Calculated properties

MS2 run on Sc3SnC [Pm-3m] finished: near-Fermi-level density of states (DOS, window half-width ≈ 0.2 eV) = 0.487 states/eV per atom
optB88-vdW run on tetragonal Zn₂BaSi₂ [I4/mmm, No. 139], in the BaMg₂Si₂ lattice finished: near-Fermi-level density of states (DOS, window half-width ≈ 0.2 eV) = 0.223 states/eV per atom
r²SCAN run on TiP-type ZrAs, (0001)-plane biaxial strain: +1% finished: near-Fermi-level density of states (DOS, window half-width ≈ 0.2 eV) = 0.337 states/eV per atom, E(ε) − E(0) = 2.413 meV/atom, direction-averaged in-plane stress σ_ip (positive for tension) = 1.852 GPa
PBE run on NiMo [Pm-3m] finished: near-Fermi-level density of states (DOS, window half-width ≈ 0.2 eV) = 1.584 states/eV per atom, intraband plasma frequency ω_p (isotropic average) = 6.541 eV, direction-averaged resistivity scaling figure of merit (ρ_0λ) = 4.754 10⁻¹⁶ Ω m²